Calculated properties

At the r2SCAN+rVV10+SOC level, Cu4Zn2Si2SeS7 in Pm (remark: doubtful: it includes the strain energy of another functional's geometry) shows a mixing enthalpy with respect to Pmn21 Cu<sub>2</sub>ZnSiS<sub>4</sub> and Pmn21 Cu<sub>2</sub>ZnSiSe<sub>4</sub> of 4.846 meV/atom.